YRh4Al4 (space group P4/nmm) / the learned potential PET-MAD, at its own relaxed structure and not DFT's / volume after relaxation with a machine learning potential: 15.77 A^3/atom / formation energy from a machine learning potential at its own optimized geometries: -1.040 eV/atom / energy relative to competing phases from a machine-learning potential at its own optimized geometries: 58 meV atom⁻¹
GaVMo2O6 (space group R-3) / the learned potential PET-OMATPES, at its own relaxed structure and not DFT's / volume after relaxation with a machine learning potential: 10.27 A^3/atom / formation energy from a machine learning potential at its own optimized geometries: -2.009 eV/atom / energy relative to competing phases from a machine-learning potential at its own optimized geometries: 92 meV atom⁻¹